{"formula": "bare TiN(100) versus amorphous SiO2 with 4.1 OH per nm²", "case": "initial uptake of RuO4 after the inhibitor pyrrole (100 Pa; a layer with a one-molecule gap in each cell wherever it stays), precursor at 10 Pa", "xc": "transition-state theory on optB88-vdW//r2SCAN+rVV10 (no better than guessing on published processes)", "remark": "r2SCAN+rVV10 missed its lab check on sticking probabilities; first steps on ideal surfaces, not a film's selectivity; one patch of a glass that a learned potential made; the limits are for a further step that takes 1 s or no time; the slab has a lower form; this approach missed its lab check on selectivity; uptake on SiO2 is rough; uptake on TiN(100) may be too high", "lower limit of log10 of the uptake rate on TiN(100) over that on SiO2 (150 °C)": 10.1, "lower limit of log10 of the uptake rate on TiN(100) over that on SiO2 (250 °C)": 9.0, "lower limit of log10 of the uptake rate on TiN(100) over that on SiO2 (350 °C)": 8.2, "upper limit of log10 of the uptake rate on TiN(100) over that on SiO2 (150 °C)": 22.2, "upper limit of log10 of the uptake rate on TiN(100) over that on SiO2 (250 °C)": 21.1, "upper limit of log10 of the uptake rate on TiN(100) over that on SiO2 (350 °C)": 20.3}